r²SCAN+rVV10 gives the etch step *PtCl3 + *Cl → PtCl4(g) (the Pt is an adatom, and takes Cl from the terrace) on Pt(111) whose terrace holds 3.7 Cl atoms per nm² (in-plane supercell area: 1.07 nm2) (remark: its electronic state is in doubt) a QTAIM charge of the reacting Cl atom in the transition state of -0.34 e.

r²SCAN+rVV10 gives the etch step *NbCl + *Cl → NbCl2(g) (the Nb is an adatom, and takes Cl from the terrace) on Nb(110) whose terrace holds 0.8 Cl atoms per nm² (in-plane supercell area: 1.23 nm2) a QTAIM charge of the reacting Cl atom in the transition state of -0.74 e.

r²SCAN+rVV10 predicts that the reaction MoCl5 → MoCl4* + Cl* at a full inhibitor layer of acetylacetone (enol) (bound by Hacac → C5H7O2* + ½ H2; 3.3 per nm²), less one molecule per cell, on clean Mo(110) (1.54 nm² periodic slab model) (remark: an unconfirmed saddle) has a Bader net atomic charge of the reacting Cl at the saddle point of -0.62 e.

r²SCAN+rVV10 gives the etch step *RhCl2 + *Cl → RhCl3(g) (the Rh is an adatom, and takes Cl from the terrace) on Rh(111) whose terrace holds 1.0 Cl atoms per nm² (in-plane supercell area: 0.99 nm2) (remark: r2SCAN+rVV10's magnetism here may be an artefact) a QTAIM charge of the reacting Cl atom in the transition state of -0.47 e.

r²SCAN+rVV10 predicts that the etch step *TaCl + *Cl → TaCl2(g) (the Ta is an adatom, and takes Cl from the terrace) on Ta(110) whose terrace holds 3.3 Cl atoms per nm² (in-plane supercell area: 1.23 nm2) has a QTAIM charge of the reacting Cl atom in the transition state of -0.73 e.

r²SCAN+rVV10 predicts that the etch step *Ag + *Cl → AgCl(g) (the Ag is an adatom, and takes Cl from the terrace) on Ag(111) whose terrace holds 0.9 Cl atoms per nm² (in-plane supercell area: 1.15 nm2) (remark: the saddle may be that of another motion) has a QTAIM charge of the reacting Cl atom in the transition state of -0.59 e.

r²SCAN+rVV10 predicts that the etch step HCl(g) → Cl (on 1 Al and 2 Ni) + H (on 1 Al and 1 Ni) (HCl breaking its H-Cl bond) on unpassivated NiAl(110) surface (in-plane supercell area: 0.92 nm2) has a QTAIM charge of the reacting Cl atom in the transition state of -0.48 e and a QTAIM charge of the reacting H atom in the transition state of 0.21 e.

r²SCAN+rVV10 predicts that the etch step *WOCl2 + *Cl → WOCl3(g) (the W is an adatom, and takes Cl from the terrace) on W(110) whose terrace holds 3.5 Cl atoms per nm² (in-plane supercell area: 1.13 nm2) has a QTAIM charge of the reacting Cl atom in the transition state of -0.63 e.

r²SCAN+rVV10 gives the etch step *ReCl + *Cl → ReCl2(g) (the Re is an adatom, and takes Cl from the terrace) on Re(0001) whose terrace holds 3.8 Cl atoms per nm² (in-plane supercell area: 1.05 nm2) a QTAIM charge of the reacting Cl atom in the transition state of -0.54 e.

r²SCAN+rVV10 predicts that the etch step *RuCl + *Cl → RuCl2(g) (the Ru is an adatom, and takes Cl from the terrace) on Ru(0001) whose terrace holds 1.0 Cl atoms per nm² (in-plane supercell area: 1.01 nm2) has a QTAIM charge of the reacting Cl atom in the transition state of -0.51 e.

r²SCAN+rVV10 gives the etch step *AuCl2 + *Cl → AuCl3(g) (the Au is an adatom, and takes Cl from the terrace) on Au(111) whose terrace holds 3.4 Cl atoms per nm² (in-plane supercell area: 1.16 nm2) (remark: the saddle may be that of another motion) a QTAIM charge of the reacting Cl atom in the transition state of -0.44 e.

r²SCAN+rVV10 gives the reaction SiHCl3(g) → SiHCl2* + Cl* (dissociative adsorption) at two neighbouring atoms of a step's edge (bare Si and bare Si) on otherwise H-covered 4H-SiC(000-1) with bilayer steps (2.62 nm² cell) (remark: its electronic state is in doubt) a Bader net atomic charge on the reacting Cl atom, transition state of -0.79 e.